Calculated properties

| formula | symmetry | theory | ΔEf [eV per atom] |
|---|---|---|---|
| Ca2ZnF6 | Immm | PET-MAD-S 1.6 (machine-learned potential) | -3.65 |
| Ta6PtAl | Pm-3 | GGA-PBEsol | -0.29 |